compound & space group & system & theory & computed direct band gap [eV] \\
\hline
orthorhombic C$_{4}$H$_{6}$Se$_{2}$ & Fdd2 & - & PBEsol+D3(BJ) & 2.858 \\
trigonal Ba$_{2}$CaSe$_{3}$ & P$\bar{3}$m1 & - & PBEsol & 2.149 \\
monoclinic CdGeI$_{4}$ & C2/m & under 4 GPa & HSE06 & 2.630 \\
rhombohedral BeCd$_{3}$TeSe$_{3}$ & R3m & - & TASK & 2.303 \\